formula	space group	system	functional	remark	result
α-Al2O3	R-3c	Zn on Al's site next to Zr on Al's site, charge -1, spin 1/2, about C1 symmetry, nucleus: Zn with 6 O at 1.91 to 2.24 Å, part of the defect, 2.82 Å from the atom with the most spin	DFT-HSE06	-	⁶⁷Zn electric quadrupole coupling e²qQ/h 17.8 MHz; electric field gradient asymmetry parameter 0.55; spin-up minus spin-down electron count in the atom's Voronoi cell 0.006 electrons; d-projected spin magnetization within the atom's PAW sphere 0.001 electrons
wurtzite ZnO	P6$_3$mc	magnesium–tin defect pair (Mg$_\text{Zn}$–Sn$_\text{Zn}$), charge +1, spin 1/2, about Cs symmetry, nucleus: Zn with 4 O at 1.94 to 2.04 Å, 3.31 Å from the atom with the most spin, mean of 2 alike	PBEsol on HSE06 geometries	probably depends on the cell's size	⁶⁷Zn electric quadrupole coupling e²qQ/h 14.2 MHz; spin-up minus spin-down electron count in the atom's Voronoi cell 0.010 electrons
ZB GaAs	-	zinc–vacancy defect pair (Zn$_\text{Ga}$–V$_\text{As}$), charge -1, spin 1/2, about Cs symmetry, nucleus: Zn with 3 As at 2.39 to 2.40 Å, part of the defect, 4.12 Å from the atom with the most spin	r2SCAN on HSE06 geometries	this charge is never the stable one	⁶⁷Zn electric quadrupole coupling e²qQ/h 53.0 MHz; spin-up minus spin-down electron count in the atom's Voronoi cell 0.004 electrons
InGaZnO4	P2/m	Tc on Ga's site, Ga and Zn ordered in rows, charge +1, spin 3/2, about Cs symmetry, nucleus: Zn with 4 O at 1.96 to 2.02 Å, 3.41 Å from the atom with the most spin, mean of 2 alike	PBEsol on HSE06 geometries	-	⁶⁷Zn electric quadrupole coupling e²qQ/h 11.4 MHz; spin-up minus spin-down electron count in the atom's Voronoi cell 0.010 electrons
cubic In$_2$O$_3$	-	nitrogen–zinc defect pair (N$_\text{O}$–Zn$_\text{In}$), charge +2, spin 1, on the In site with 6 O at a mean 2.19 Å, about C1 symmetry, nucleus: Zn with 4 O at 1.98 to 2.10 Å and 1 N at 2.21 Å, part of the defect, 2.21 Å from the atom with the most spin	DD-PBE0 on HSE06 geometries	-	⁶⁷Zn electric quadrupole coupling e²qQ/h 40.0 MHz; spin-up minus spin-down electron count in the atom's Voronoi cell 0.028 electrons